Calculated properties

Task: estimate the DFT (PBE) result for Fe2Al (Fd-3m).
Answer: net spin moment 1.1 Bohr magnetons per atom

Q: What does LDA (VWN) give for MnSTe (P2/m)?
A: The net spin moment is 0.9 Bohr magnetons per atom.